At the r²SCAN on HSE06 geometries level, a substitutional magnesium impurity next to a substitutional tin impurity in C (carbon) (Fd-3m, No. 227) (charge +2, spin 1, about C3v symmetry) (remark: probably depends on the cell's size) shows an integrated spin density summed over all C sites of 1.96 electrons, an integrated spin density summed over all Mg sites of 0.03 electrons and an integrated spin density summed over all Sn sites of 0.01 electrons.

According to DD-PBE0 on HSE06 geometries, a phosphorus-for-silicon substitution next to a vanadium-for-silicon substitution in 4H-silicon carbide (P6_3mc, No. 186) (4H polytype, charge 0, spin 1, on the quasi-cubic site of Si and the quasi-cubic site of Si, about C1 symmetry) has an integrated spin density summed over all C sites of 0.03 electrons, an integrated spin density summed over all P sites of 0.01 electrons, an integrated spin density summed over all Si sites of 0.13 electrons and an integrated spin density summed over all V sites of 1.83 electrons.

At the DD-PBE0 on HSE06 geometries level, a carbon-for-oxygen substitution next to a nitrogen-for-oxygen substitution in monoclinic zirconium dioxide (P2_1/c, No. 14) (charge +2, spin 1/2, on the O site with 3 Zr at a mean 2.09 Å and the O site with 3 Zr at a mean 2.09 Å, about C1 symmetry) shows an integrated spin density summed over all C sites of 0.38 electrons, an integrated spin density summed over all N sites of 0.20 electrons, an integrated spin density summed over all O sites of 0.15 electrons and an integrated spin density summed over all Zr sites of 0.27 electrons.